First-principles data

With MACE-MPA-0 (machine-learned potential), we obtain for MgNi2Si2 in I4/mmm a formation energy of -0.42 eV per atom.

Calculations on CaMg5As4 in P-3m1 with PET-OMAD-S (machine-learned potential) yield a formation energy of -0.78 eV per atom.

Calculations on Mn2SeSO8 in Amm2 with r2SCAN yield a formation energy of -1.50 eV per atom.

Calculations on Sn2Si3C2Ge3 in I-4m2 with r2SCAN (remark: doubtful: it includes the strain energy of another functional's geometry) yield a formation energy of 0.39 eV per atom.

Calculations on Cr2CoNi5 in I4/mmm with PBEsol (remark: doubtful) yield a formation energy of 0.01 eV per atom.

Calculations on MoW3Te8 in Pm with PET-MAD-S 1.6 (machine-learned potential) (remark: doubtful: it includes the strain energy of another functional's geometry) yield a formation energy of -0.16 eV per atom.

With PBEsol, we obtain for Mg2AlGa3O8 in R-3m a formation energy of -2.45 eV per atom.

With PET-OMat-S (machine-learned potential), we obtain for Cd4HgS3Te2 in Cm a formation energy of -0.47 eV per atom.

Calculations on Fe2AgS3 in Cmce with r²SCAN+rVV10 (remark: doubtful: it includes the strain energy of another functional's geometry) yield a formation energy of -0.22 eV per atom.

With rVV10, we obtain for a two-dimensional (2D) nanosheet of indium sesquitelluride (In2Te3) in P1 (1-layer slab) a formation energy of -0.15 eV per atom.

With HSE06, we obtain for TiV3In2 in Amm2 a formation energy of -0.01 eV per atom.

With PBEsol, we obtain for Cu4AlGa3Te8 in C2 a formation energy of -0.25 eV per atom.